DFT results

compound  symmetry  system  theory  remark  result
Mn solute atom in the [001]-tilt Σ5 (310) symmetric grain boundary of bcc Mo  -  one solute atom per 0.78 nm²  PBEsol  only its sign in r2SCAN was checked against measurements  ΔW_sep per solute atom (Rice-Wang), solute at the most stable site of either fracture surface, negative for embrittlement -0.46 eV
the gas-phase reaction [ZnH(OiPr)]2 → 2 ZnH(OiPr)  -  -  a collision-limit estimate on CCSD(T)//PBE0-D3(BJ)  not checked against measurements  log10 k_∞ (s⁻¹), upper bound, 200 °C -1.8; log10 k_∞ (s⁻¹), upper bound, 300 °C 1.8; log10 k_∞ (s⁻¹), upper bound, 400 °C 4.3
Si2N2O  Cmc21  B on Si's site next to interstitial H, charge -1, spin 1/2, about C1 symmetry, nucleus: N with 3 Si at 1.72 Å, 2.63 Å from the atom with the most spin  PBEsol on HSE06 geometries  this charge is never the stable one  isotropic ¹⁴N hfcc 4.43 MHz; nitrogen-14 anisotropic hyperfine parameter (A∥ − a)/2 1.67 MHz; ¹⁴N nuclear quadrupole coupling constant -2.10 MHz; N↑ − N↓ in the atom's Voronoi cell 0.029 electrons
reaction Al(CH3CH(CH3)O)(N(CH3)2)* → Al(N(CH3)2)* + CH3CH(CH3)O* on Al-terminated γ-TiAl(110)  -  -  harmonic transition-state theory on optB88-vdW//rev-vdW-DF2  the same calculation in rev-vdW-DF2 missed its lab check on barriers  200 °C forward rate constant, log10(k/s⁻¹) 4.8; 300 °C forward rate constant, log10(k/s⁻¹) 6.4; 400 °C forward rate constant, log10(k/s⁻¹) 7.4; log10 of the backward rate constant in site⁻¹ s⁻¹ at 300 °C and unit coverages 10.9
c-BN  -  copper-for-boron substitution, charge -2, atom: N with 3 B at 1.48 Å and 1 Cu at 1.83 Å, 1.8 Å from the defect  HSE06 ΔSCF on r2SCAN geometries  such values missed their lab check  change in nitrogen 1s binding energy from its perfect-crystal value -2.89 eV
amorphous InGaZnO4 (cooled at 3 K/ps)  -  O atom (bonded to 2 Ga and 2 Zn; 3.01 Å from the defect) at interstitial H (charge -1; as H on metal; nearest metals In at 1.8 Å, Ga at 2.7 Å, Zn at 2.9 Å, Ga at 2.9 Å and In at 2.9 Å)  LAK on r2SCAN geometries  such values missed their lab check; a learned potential made the glass; usually not the lowest form at this charge; includes a lasting rearrangement of the glass  ¹⁷O quadrupolar coupling constant C_Q -2.70 MHz
HfO2 with the monoclinic P21/c structure, B acceptors on 12.5% of the cation sublattice, O-site vacancies (3.12%) providing charge compensation  -  stress-free, one quasi-random Hf28B4O62 cell  LDA  not checked against measurements  ΔE vs. Pca2_1 -62.6 meV per formula unit
the reaction NH3* + O* → NH2* + OH* on Si-terminated C49-TiSi2(021) (axes a < c < b)  -  -  RPBE//rev-vdW-DF2  -  reaction barrier referenced to the separately adsorbed reactants 0.27 eV
F_O in amorphous In-Zn oxide (In:Zn = 1:1)  -  at an O site originally bonded to In at 2.08 Å, In at 2.09 Å, In at 2.26 Å, In at 2.33 Å  DD-PBE0  a learned potential made the glass; not checked against measurements; one site in one model  V_O filling energy per ½F2 (charge +2 vacant, +1 occupied, ε_F at the CBM, negative if energy is released) -4.35 eV
gas-phase reaction ZnCl(OiPr) → ZnCl(OH) + propene  -  -  PBE0-D3(BJ)  not checked against measurements  enthalpy of activation, ΔH‡, at T = 298 K for one step 242.6 kJ mol⁻¹; one-step entropy change on activation at 298 K and 1 bar 15 J/(mol K)
cyclo[CH(SiH)CHCHCHCH]* → (Cp)* + SiH* on RhSi(011) (Si termination, structure type MnP, b < a < c)  -  -  r2SCAN+rVV10//rev-vdW-DF2  the same calculation in rev-vdW-DF2 missed its lab check  activation energy from the adsorbed reactant 0.69 eV
PdLi  P-6m2  -  r2SCAN  not checked against measurements  resistivity–mean free path product for transport along a, constant-λ approximation 8.96 ×10⁻¹⁶ Ω m²; (ρ₀λ)_c, constant mean free path 34.7 ×10⁻¹⁶ Ω m²; ρλ averaged over directions at constant λ 11.9 ×10⁻¹⁶ Ω m²
zinc-blende GaAs  -  ruthenium-for-gallium substitution, net spin 1 μB at charge 0 and 2 μB at charge -1  DD-r2SCAN  the spin is unsure  total mass-weighted distortion ΔQ (0/-1) 2.55 amu^½ Å; largest shift in atomic position between the relaxed 0 and -1 charge states 0.11 Å
gas-phase reaction ZrCpCl3 → ZrCpCl2 + Cl  -  -  a collision-limit estimate on ωB97M-V//PBE0-D3(BJ)  not checked against measurements  log10 k_∞ (s⁻¹), upper bound, 200 °C -32.4; log10 k_∞ (s⁻¹), upper bound, 300 °C -23.7; log10 k_∞ (s⁻¹), upper bound, 400 °C -17.5
AlMe3 adsorbed on hydroxylated hexagonal La2O3(0001), with 10.0 OH per nm²  -  coverage 0.83 per nm², intact  r2SCAN+rVV10  one of several forms of this termination; the surface is metastable, as it has a lower form; a bond of the surface opens  net charge of the adsorbed species by Bader partitioning 0.01 e; adsorbate-induced shift of the vacuum level 0.88 eV
aqueous oxidation of the Si-Si bond of Si(SiH3)(PH2)(OH)-SiH3 (a cluster model of silicon with phosphorus) by peracetic acid  -  3 further explicit waters, etchant at 1 mol/L, multistep oxidation  ωB97M-V/C-PCM//B3LYP-D4  this method missed its lab check  Gibbs free energy barrier at 25 °C (largest rise from the reactants or any preceding minimum) 96.9 kJ mol⁻¹; decadic logarithm of the Eyring–Polanyi rate per bond in s⁻¹ at 25 °C with etchant at 1 mol dm⁻³ -4.2
single Ti atom on free-standing 1H-MoS2 monolayer with a double O_S substitution at one S column  -  -  HSE06+rVV10 on r2SCAN+rVV10 geometries  the same calculation in r2SCAN+rVV10 missed its lab check  transition-state energy relative to the isolated atom, for passage through the sheet -1.48 eV; saddle-point energy for permeation through the sheet, relative to an adatom on the pristine sheet 0.74 eV
an extra Ru atom in organosilicate glass (SiCOH) with CH2 as a quarter of its bridges  -  charge 0, mean over cells' lowest sites  PBEsol on r2SCAN geometries  not checked against measurements; the glass is a bond-switching model; this method may prefer other sites  incorporation energy with respect to bulk Ru 4.88 eV; formation energy with μ_Ru set to the energy of an isolated Ru atom -2.89 eV
the gas-phase dissociation Si(O)MeCl⁺ → SiOCl⁺ + CH3  -  -  ωB97M-V//ωB97X-D3(BJ)  not checked against measurements  ΔE of dissociation at 0 K 2.93 eV
InN  P63mc  I2 stacking fault on (0001)  r2SCAN  this method missed its lab check  planar fault energy 84.0 mJ/m²; unrelaxed fault energy 86.0 mJ/m²
planar-constrained hexagonal h-AlN with 16.7% of the cations replaced by B  -  clamped to the wurtzite phase's (0001) plane at +1% biaxial strain, one quasi-random Al40B8N48 cell  PBEsol  not checked against measurements  ΔE relative to the wurtzite film 312.5 meV per formula unit
Y on Hf's site in a stack of monoclinic HfO2(010) between TiN(001) electrodes  -  2.8 Å from the electrode's outer plane at interface 1, at a site bonded to 7 O, 9.4×10¹³ per cm²  r2SCAN  one site in one model; not checked against measurements  formation energy at the electrode's Fermi level (against hcp Y and hcp Hf) -1.00 eV
m-HfO2  -  silicon-for-hafnium substitution neighboring an oxygen vacancy, charge 0, on the O site with 3 Hf at 2.04 to 2.14 Å  r2SCAN  such values missed their lab check  initial-state ΔBE(O 1s) vs. defect-free crystal (single atom at r = 5.1 Å from defect center) 0.39 eV
anatase TiO2  -  chromium-for-titanium substitution, in its lowest form at each charge  HSE06  the supercell may bias an open shell's anisotropy; not checked against measurements  ε(+1/0) − E_VBM at ΔV/V = -1.5% (hydrostatic) 1.218 eV; thermodynamic transition level ε(+1/0) relative to the valence band maximum under -2% biaxial strain in the (001) plane 1.382 eV; CTL (+1/0) from the valence band edge at -1% strain, [100] uniaxial loading, most favourable orientation 1.258 eV